Calculated properties

1. Ba2Pd (P4/mmm): DFT (PBEsol) bulk elastic modulus 21 GPa
2. YHf2N3 (I4/mmm): r2SCAN meta-GGA bulk elastic modulus 238 GPa